Computed values

Sr6As2PS (space group No. 14) | r²SCAN+rVV10 | saturation magnetisation μ_0M_s: 0.035 T | spin polarization at the Fermi level: 91 %
CaMgSb (space group No. 139) | r²SCAN+rVV10 | Mg–Sb nearest-neighbor distance: 3.07 Å | Ca–Sb nearest-neighbor distance: 3.19 Å
ScV2Pt9 (space group No. 123) | DFT (r2SCAN) | mean Sc Bader volume: 9.1 Å^3 | mean V Bader volume: 9.2 Å^3 | mean Pt Bader volume: 17.1 Å^3
CoPd (space group No. 51) | DFT (r2SCAN) | electron occupation of the 3d subshell per cobalt atom: 7.6 | occupied Co 3d band center relative to the Fermi level: -2.90 eV | electron occupation of the 4d subshell per palladium atom: 9.3 | occupied Pd 4d band center relative to the Fermi level: -3.50 eV
Tl2H2S (space group No. 12) | r²SCAN+rVV10 | electric field gradient Vzz at S: -0.26 ×10²¹ V/m² | EFG asymmetry parameter η at the S site: 0.61 | magnitude of the S quadrupole coupling constant: 0.434 MHz | position of the highest-frequency peak in the sulfur NQR spectrum: 0.230 MHz
Fe3Ni4 (space group No. 139) | DFT (r2SCAN) | perceptual lightness L*: 83 | a*: 0.00 | CIELAB b*: 4 | CIE 1976 a,b chroma: 4
yttrium fluoroselenide (YSeF) (space group No. 63) | DFT (r2SCAN) | Y–F nearest-neighbor distance: 2.28 Å | Y–Se nearest-neighbor distance: 2.81 Å
CmBr2 (space group No. 194) | r²SCAN+rVV10 | average Bader volume of Cm: 23.7 Å^3 | mean Br Bader volume: 33.7 Å^3
CrNiIr2 (space group No. 47) | DFT (r2SCAN) | imaginary part of the interband dielectric function at 3 eV: 23 | imaginary part of the interband dielectric function at 5 eV: 6.5
HfMnPt2 (space group No. 123) | DFT (r2SCAN) | DOS(EF): 0.32 per eV per atom
KCu4(AsO4)3 (space group No. 15) | DFT (r2SCAN) | net spin moment: 0.00 μ_B/atom
YMg2Ag (space group No. 63) | DFT (r2SCAN) | imaginary part of the interband dielectric function at 3 eV: 3.9 | imaginary part of the interband dielectric function at 5 eV: 4.9